Ir₃Te₄Se₂ (#12) by r2SCAN meta-GGA -> formation energy from the elements -0.30 eV/atom
Ru₂HfGa (#123) by r2SCAN meta-GGA -> ruthenium 4d occupation number per atom 7.4, normalized first moment of the occupied Ru 4d projected density of states about EF -2.08 eV, hafnium 5d occupation number per atom 2.8, normalized first moment of the occupied Hf 5d projected density of states about EF -2.61 eV, gallium 4s occupation number per atom 1.0, normalized first moment of the occupied Ga 4s projected density of states about EF -7.17 eV